Task: estimate the PBEsol on HSE06 bands + SOC result for germanium carbide (#166) (remark: doubtful).
Answer: hole mobility along the stress direction at 300 K 108.7 cm²/(V s) and 300 K mobility of holes averaged over directions perpendicular to the stress 769.4 cm²/(V s)